Calculated properties

Crystal & System & Theory & Remark & Lower limit of log10 of the uptake rate on bare Si over that on SiOCH (600 °C) & Upper limit of log10 of the uptake rate on bare Si over that on SiOCH (600 °C) \\
\hline
bare Si(100), with buckled dimers (p(2×2)) versus methylated amorphous SiO2 (a model of SiOCH), with 2.8 Si-CH3 and 1.4 OH per nm² & initial uptake of SiH4 with no inhibitor, under 10 Pa of precursor & transition-state theory on optB88-vdW//r²SCAN+rVV10 (no better than guessing on published processes) & r2SCAN+rVV10 missed its lab check on sticking probabilities; first steps on ideal surfaces, not a film's selectivity; one patch of a glass that a learned potential made; the limits are for a further step that takes 1 s or no time; the slab may have a lower form; this approach missed its lab check on selectivity & 6.2 & 7.3 \\